First-principles data

| formula | symmetry | case | method | remark | result |
|---|---|---|---|---|---|
| CrB-type PtZr | - | after r2SCAN structural relaxation, unit cell with a < c < b | HSE06 + Boltzmann transport with a constant mean free path | the same calculation in r2SCAN missed its lab check; the lattice has imaginary phonons at 295 K in one or more functionals | apparent carrier concentration from the magnitude of the mean Hall coefficient at 295 K 1.67 ×10²² cm⁻³; ratio of Hall mobility to mean free path (in nm) at 295 K 2.00 cm²/Vs |
| Pd2YO4 | I4_1/a | crystal structure from r2SCAN | HSE06 + Boltzmann transport with a constant mean free path | the same calculation in r2SCAN missed its lab check; the mean Hall coefficient's sign depends on the scattering that is assumed; so anisotropic that a polycrystal's value can lie far from the mean; numerically unsure, as it hardly conducts in one direction | apparent carrier concentration from the magnitude of the mean Hall coefficient at 295 K 4.87 ×10²² cm⁻³ |